Calculated properties

1. tetragonal Co₄GaSe₈ in I4̄m2: PBEsol density of states within about 0.4 eV of the Fermi level 0.591 states/eV per atom
2. cubic Sc₂AgGa in Fm3̄m: r²SCAN+SOC density of states within about 0.4 eV of the Fermi level 0.698 states/eV per atom